Computed values

According to MACE-MPA-0 (machine-learned potential), BaSrO2 (P4/mmm) (remark: doubtful: the cell and its end members may not have kept one structure) has an energy of mixing from BaO and SrO in the Fm-3m structure of 49.95 meV/atom.
At the GGA-PBE level, Ba3SrO4 (Pm-3m) (remark: doubtful: the cell and its end members may not have kept one structure) shows an energy of mixing from BaO and SrO in the Fm-3m structure of 34.84 meV/atom.